Calculated properties

Calculations on Ba3Ag2O4Br2 (I4/mmm) with r2SCAN+rVV10 yield a mean surface energy of the equilibrium morphology of 0.47 J/m2, a dominant facet family's share of the equilibrium crystal shape (ECS) area of 62 %, a Wulff shape flatness of 3.42, a degree of elongation of the equilibrium particle shape of 1, a sphericity of the Wulff shape of 0.73 and a ΔE_f (5 nm particle) of -1.861 eV per atom.
Calculations on triclinic CsSe3S3 (#2) with r2SCAN+rVV10 yield a mean surface energy of the equilibrium morphology of 0.18 J/m2, a dominant facet family's share of the equilibrium crystal shape (ECS) area of 20 %, a Wulff shape flatness of 1.26, a degree of elongation of the equilibrium particle shape of 1.04, a sphericity of the Wulff shape of 0.91 and a ΔE_f (5 nm particle) of -0.311 eV per atom.
Calculations on rhombohedral CsLaO2 (#166) with r2SCAN yield a mean surface energy of the equilibrium morphology of 0.39 J/m2, a dominant facet family's share of the equilibrium crystal shape (ECS) area of 78 %, a Wulff shape flatness of 1.29, a degree of elongation of the equilibrium particle shape of 1, a sphericity of the Wulff shape of 0.84 and a ΔE_f (5 nm particle) of -2.724 eV per atom.
With r2SCAN+rVV10, we obtain for monoclinic NaSnSi3P4 (#12) a mean surface energy of the equilibrium morphology of 0.38 J/m2, a dominant facet family's share of the equilibrium crystal shape (ECS) area of 41 %, a Wulff shape flatness of 1.27, a degree of elongation of the equilibrium particle shape of 2.53, a sphericity of the Wulff shape of 0.78 and a ΔE_f (5 nm particle) of -0.181 eV per atom.
With r2SCAN, we obtain for tetragonal Nb5Ge3 (face: (0 0 1)) a mean surface energy of the equilibrium morphology of 2.10 J/m2, a dominant facet family's share of the equilibrium crystal shape (ECS) area of 30 %, a Wulff shape flatness of 1.18, a degree of elongation of the equilibrium particle shape of 1, a sphericity of the Wulff shape of 0.97 and a ΔE_f (5 nm particle) of -0.274 eV per atom.
With r2SCAN, we obtain for hexagonal Ti2WSi6 (#180) a mean surface energy of the equilibrium morphology of 1.96 J/m2, a dominant facet family's share of the equilibrium crystal shape (ECS) area of 57 %, a Wulff shape flatness of 1, a degree of elongation of the equilibrium particle shape of 1.09, a sphericity of the Wulff shape of 0.96 and a ΔE_f (5 nm particle) of -0.262 eV per atom.
Calculations on monoclinic LiCa6Nb16O32 (#3) with r2SCAN yield a mean surface energy of the equilibrium morphology of 0.54 J/m2, a dominant facet family's share of the equilibrium crystal shape (ECS) area of 77 %, a Wulff shape flatness of 6.08, a degree of elongation of the equilibrium particle shape of 1.03, a sphericity of the Wulff shape of 0.55 and a ΔE_f (5 nm particle) of -2.728 eV per atom.
Calculations on tetragonal TlGaSe2 (thallium gallium diselenide) (#140) with r2SCAN+rVV10 yield a mean surface energy of the equilibrium morphology of 0.37 J/m2, a dominant facet family's share of the equilibrium crystal shape (ECS) area of 41 %, a Wulff shape flatness of 1, a degree of elongation of the equilibrium particle shape of 1.9, a sphericity of the Wulff shape of 0.90 and a ΔE_f (5 nm particle) of -0.596 eV per atom.
With r2SCAN, we obtain for tetragonal Nb4Ge4Sb3Te (#99) a mean surface energy of the equilibrium morphology of 0.68 J/m2, a dominant facet family's share of the equilibrium crystal shape (ECS) area of 60 %, a Wulff shape flatness of 3.3, a degree of elongation of the equilibrium particle shape of 1, a sphericity of the Wulff shape of 0.73 and a ΔE_f (5 nm particle) of -0.216 eV per atom.
With r2SCAN+rVV10, we obtain for rhombohedral CsYTe2 (#166) a mean surface energy of the equilibrium morphology of 0.38 J/m2, a dominant facet family's share of the equilibrium crystal shape (ECS) area of 79 %, a Wulff shape flatness of 1, a degree of elongation of the equilibrium particle shape of 1.04, a sphericity of the Wulff shape of 0.86 and a ΔE_f (5 nm particle) of -1.544 eV per atom.
Calculations on monoclinic CsKBi2Nb2WO12 (#5) with r2SCAN yield a mean surface energy of the equilibrium morphology of 0.34 J/m2, a dominant facet family's share of the equilibrium crystal shape (ECS) area of 49 % and a Wulff shape flatness of 2.2.
With r2SCAN, we obtain for cubic Zn3Sn2Ge5P6 (#217) a mean surface energy of the equilibrium morphology of 0.91 J/m2, a Wulff shape flatness of 1, a degree of elongation of the equilibrium particle shape of 1, a sphericity of the Wulff shape of 0.97 and a ΔE_f (5 nm particle) of -0.046 eV per atom.
With r2SCAN+rVV10, we obtain for rhombohedral K2NaY5Bi4Se2 (#166) a mean surface energy of the equilibrium morphology of 0.35 J/m2, a dominant facet family's share of the equilibrium crystal shape (ECS) area of 54 %, a Wulff shape flatness of 2.59, a degree of elongation of the equilibrium particle shape of 1, a sphericity of the Wulff shape of 0.73 and a ΔE_f (5 nm particle) of -1.086 eV per atom.
Calculations on Sc3Ge2Te (Pmmn) with r2SCAN+rVV10 yield a mean surface energy of the equilibrium morphology of 0.56 J/m2, a dominant facet family's share of the equilibrium crystal shape (ECS) area of 59 %, a Wulff shape flatness of 3.27, a degree of elongation of the equilibrium particle shape of 1.04, a sphericity of the Wulff shape of 0.71 and a ΔE_f (5 nm particle) of -0.938 eV per atom.
Calculations on Bi3GaO6 (Cmc21) with r2SCAN+rVV10 yield a mean surface energy of the equilibrium morphology of 0.62 J/m2.
With r2SCAN+rVV10, we obtain for hexagonal CsZr3N4 (#194) a mean surface energy of the equilibrium morphology of 0.64 J/m2, a dominant facet family's share of the equilibrium crystal shape (ECS) area of 72 %, a Wulff shape flatness of 5.04 and a degree of elongation of the equilibrium particle shape of 1.